DFT results

Compound & Space group & System & Functional & Frequency at 50% cumulative lattice thermal conductivity [1/cm] & Frequency at 90% cumulative lattice thermal conductivity [1/cm] \\
\hline
CsGdS2 & #194 & T/K = 600 & r²SCAN+rVV10 & 50 & 106 \\
BaNiAtO6 & #5 & T/K = 600 & r²SCAN+U & 55 & 147 \\